According to r²SCAN+rVV10, the ZrO2(101) (tetragonal zirconia structure)/W(110) interface has an interfacial separation of 1.52 Å.